Si (Fd-3m), ordered alloy with Se on 1 of 16 Si sites, neutral Si15Se cell of symmetry R3m, in shear on (111) along [11-2], other stresses relaxed / DFT-r2SCAN (remark: the structure may change to another form before the highest stress; the cell distorts with no load, and only one orientation of that was followed; a metastable form, as the cell has a lower one with no load) / volume change (at 12.2% shear strain): -0.3 % / volume change (at 15.8% shear strain): -0.6 % / volume change (at 19.2% shear strain): -1.1 % / volume change (at 22.8% shear strain): -1.7 % / volume change (at 26.2% shear strain): -2.4 % / volume change (at 29.8% shear strain): -3.1 %
(101) face of alpha-cristobalite SiO₂ carrying 4.9 hydroxyls per square nanometre as single silanols, O atom (in H3O2Si; bonded to H and O; accepting an H bond from O, donating an H bond to O) of the adsorbed product of the step O-SiH3* + H2O2 → O-SiH2(OOH)* + H2 (earlier: SiH3(NiPr2) binds at O-H and loses NiPr2 as HNiPr2), surface coverage 0.61 nm⁻² / PBEsol ΔSCF on r2SCAN+rVV10 geometries (remark: its lab check passed, but had no case like this; the product may have lower forms; less sure, as electrons probably drifted into a level that the hole pulls down) / core-level O 1s binding energy (from the vacuum level of the adsorbate-free surface, calibrated to one measured line): 539.50 eV / core-level O 1s binding-energy shift (relative to the substrate's own line): 1.55 eV
a-InGaZnO (In:Ga:Zn = 3:2:1), In atom (bonded to 6 O at 2.13 to 2.52 Å), quenched sample no. 5, free of defects / LAK on r2SCAN geometries (remark: such values missed their lab check, which had only other elements; a learned potential made the glass) / quadrupole coupling C_Q of ¹¹⁵In: -81 MHz
Be-Ti co-doped wurtzite GaN with 16.7% Be and 16.7% Ti on the cation sites, zero stress, single Ga₃₂Be₈Ti₈N₄₈ SQS, lowest-energy unconstrained switching path found, 48 f.u. reversed / DFT-PBEsol (remark: not checked against measurements) / switching barrier: 89.6 meV per formula unit
rutile SnO₂ (P4₂/mnm, #136), technetium incorporated on the tin sublattice, charge 0, spin 3/2, about D2h symmetry, nucleus: O with 3 Sn at 2.06 Å, 4.26 Å from the atom with the most spin, mean of 8 alike / DFT-HSE06 / isotropic ¹⁷O hyperfine coupling a: -0.55 MHz / axial ¹⁷O hyperfine coupling b (A∥ = a + 2b): -0.20 MHz / quadrupole coupling eQVzz/h of ¹⁷O: 6.67 MHz / field-gradient asymmetry η: 0.10 / net spin on the atom (in its Voronoi cell): 0.002 electrons / net p spin on the atom (in its PAW sphere): 0.001 electrons
hydroxylated m-HfO₂(1̄11) with 2.3 terminal OH, 2.3 bridging OH and 2.3 H₂O per nm², surface O atom (bonded to 2 H and Hf; donating an H bond to O; 0.3 Å above the adsorbate-free surface's top heavy atom; one of 2 alike) beside intact adsorbed hexafluoroacetylacetone (enol), surface coverage 0.76 nm⁻² / r2SCAN+rVV10 (remark: at best metastable, as a reacted form is lower; a bond of the surface opens) / shortest bond length O-H: 0.97 Å / longest bond length O-H: 1.00 Å / bond length O-Hf: 2.33 Å / hydrogen-bond length from H to its acceptor (donated to O): 1.82 Å
methanol molecule adsorbed on the clean (110) surface of GaP, molecular adsorption, coverage 0.80 nm⁻² / rev-vdW-DF2//r2SCAN+rVV10 (remark: the same calculation in r2SCAN+rVV10 missed its lab check) / adsorption energy (negative if bound): -0.97 eV
zinc in place of an ruthenium atom in amorphous Ru₃₇Ta₃₇N₂₆, average over sites / PBEsol on r2SCAN geometries (remark: not checked against measurements; a learned potential made the glass; only 1 site gave a value; sites were chosen for an easy hop of the host's atom) / binding energy to a neighbouring Ru vacancy (positive if they attract): -0.24 eV